First-principles data

crystal & symmetry & experiment & functional & result \\
\hline
Sr$_{2}$Mn$_{3}$O$_{8}$ & C2/m & - & HSE06 & theoretical least direct gap 3.37 eV \\
cadmium selenite & Pnma & - & HSE06 & theoretical least direct gap 4.91 eV \\
InGaAsP & R3m & - & HSE06+D3 & theoretical least direct gap 0.84 eV; density 5.16 g/cm³; energy above competing phases 87 meV/atom \\
BaCuSeF & P4/nmm & band gap = 3.0 eV (P4/nmm, 298 K, bulk, undoped) & HSE06 & theoretical least direct gap 2.61 eV; density 6.00 g/cm³; energy above competing phases -22 meV/atom \\